First-principles data

## Pd3AuZn4 in P4/mmm
PET-MAD-S 1.6 (machine-learned potential) results
lowest zone-center optical phonon frequency (negative if imaginary): 49.70 cm⁻¹